DFT results

[r²SCAN+D3(BJ)-ATM] tetragonal ordered ZnSn0.5Si0.5P2 (I-4, tetragonal): mh* (harmonic average over directions) = 0.256 m_e
[PBEsol+D3] K2Na3H5 (C2/m): mh* (harmonic average over directions) = 2.029 m_e
[EV93] orthorhombic ScTaO4 (Pnc2, orthorhombic): mh* (harmonic average over directions) = 2.706 m_e
[rVV10] CuZnCl3 (Cmc21): mh* (harmonic average over directions) = 4.045 m_e
[r2SCAN meta-GGA] orthorhombic Na2TlPO4 (Imm2, orthorhombic): mh* (harmonic average over directions) = 1.086 m_e
[TM] tetragonal Pb4CdS5 (I4/m, tetragonal): mh* (harmonic average over directions) = 0.356 m_e
[HSE06 hybrid DFT] monoclinic Cu2ZnIn2Se2S3 (Cm, monoclinic): mh* (harmonic average over directions) = 0.386 m_e, mixing energy relative to Cu2ZnIn2S5 and Cu2ZnIn2Se5 in the Cm structure = 4.376 meV/atom
[rVV10] orthorhombic CrAlSe3 (Cmc21, orthorhombic): mh* (harmonic average over directions) = 0.591 m_e, Voigt–Reuss–Hill shear modulus = 19.50 GPa, Young's modulus (Voigt–Reuss–Hill average) = 50.39 GPa, largest on-site spin moment = 2.942 Bohr magnetons, polycrystalline Poisson's ratio ν (Hill average) = 0.292